DFT results

cubic Cu3TaTe4 (copper tantalum telluride) (P-43m, no. 215); an optimally tuned hybrid (PBE-based); tuned short-range Fock exchange fraction α 24.8 %; Wannier spread Ω of the orbital used for tuning 3.53 Å²
alarsite (AlAsO4); an optimally tuned hybrid (PBE-based); tuned short-range Fock exchange fraction α 34.7 %; Wannier spread Ω of the orbital used for tuning 1.44 Å²